CuAu-ordered CuInSe2, +1.5% biaxial strain in the (001) plane
functional: r²SCAN
out-of-plane strain normal to (001): -1.995 %

BaGeAs2O8 (space group C2/m), -3% biaxial strain in the (001) plane
functional: r²SCAN
out-of-plane strain normal to (001): 1.741 %

MgZnTe2 (space group P-4m2), -2.25% biaxial strain in the (001) plane
functional: r²SCAN
out-of-plane strain normal to (001): 2.540 %

SnGe3 (space group P-4m2), -0.5% biaxial strain in the (001) plane
functional: r²SCAN
out-of-plane strain normal to (001): 0.373 %

D022 VNi3 (space group I4/mmm), -1.5% biaxial strain in the (001) plane
functional: r²SCAN
out-of-plane strain normal to (001): 1.651 %

tetragonal NaAgGa2Te4 (space group I-4, No. 82), -1.5% biaxial strain in the (001) plane
functional: HSE
out-of-plane strain normal to (001): 2.229 %

tetragonal MoPd4 (space group I4/m, No. 87), +1% biaxial strain in the (001) plane
functional: r²SCAN
out-of-plane strain normal to (001): -1.249 %

stannite Cu2CdGeSe4 (space group I-42m, No. 121), -3.6% biaxial strain in the (001) plane
functional: r²SCAN
out-of-plane strain normal to (001): 4.803 %